La2Pd4SnGe3 (P-4m2, #115); r2SCAN; R(450 nm) 36 %; R(550 nm) 51 %; R(633 nm) 53 %; R(650 nm) 55 %
YRh3Ge2 (Imma, #74); r2SCAN; R(450 nm) 43 %; R(550 nm) 54 %; R(633 nm) 59 %; R(650 nm) 59 %
Sr3Zn4Ge2 (C2/m, #12); r2SCAN; R(450 nm) 41 %; R(550 nm) 46 %; R(633 nm) 54 %; R(650 nm) 56 %
HfCu9In2 (R-3m, #166); r2SCAN; R(450 nm) 59 %; R(550 nm) 66 %; R(633 nm) 69 %; R(650 nm) 70 %
Y2Pd3GaSi4 (P-4m2); r2SCAN; R(450 nm) 47 %; R(550 nm) 48 %; R(633 nm) 49 %; R(650 nm) 50 %
Zr6RuZn (I4/mmm, #139); r2SCAN; R(450 nm) 52 %; R(550 nm) 61 %; R(633 nm) 62 %; R(650 nm) 62 %
NiRhAl2 (P4/mmm, #123); r2SCAN; R(450 nm) 39 %; R(550 nm) 45 %; R(633 nm) 48 %; R(650 nm) 50 %
Pd2AgBi2 (Immm); r2SCAN; R(450 nm) 55 %; R(550 nm) 59 %; R(633 nm) 62 %; R(650 nm) 63 %
YbRh2 (Fd-3m); r2SCAN; R(450 nm) 57 %; R(550 nm) 69 %; R(633 nm) 74 %; R(650 nm) 74 %
Pd2InGa5 (Immm, #71); r2SCAN; R(450 nm) 70 %; R(550 nm) 68 %; R(633 nm) 70 %; R(650 nm) 71 %
Y2Sc2BCl5 (C2/m, #12); r2SCAN; R(450 nm) 22 %; R(550 nm) 27 %; R(633 nm) 32 %; R(650 nm) 32 %
Hf6RuIr5 (P2/m, #10); r2SCAN; R(450 nm) 44 %; R(550 nm) 50 %; R(633 nm) 54 %; R(650 nm) 54 %